Simulation summary

With PBEsol, we obtain for Cl at a vacancy of Al near Al on Sc's site in ScAl (space group Pm-3m, cubic) (remark: not checked against measurements; may depend on the cell's size) an E_f − E_f(Cl_Sc) of -0.20 eV.